DFT results

DFT-HSE06 predicts that magnesium substituting for silicon in ordered Ge₀.₂₅Si₀.₇₅ (space group P-4m2) (ordered alloy, Wyckoff 2g, site coordination 2 Si + 2 Ge, d_avg = 2.38 Å) has a minimum Mg–Si interatomic distance in charge state -1 of 2.50 Å, an off-centre displacement of the Mg atom at charge -1 of 0.04 Å, a minimum Mg–Ge interatomic distance in charge state -2 of 2.50 Å and an off-centre displacement of the Mg atom at charge -2 of 0.02 Å.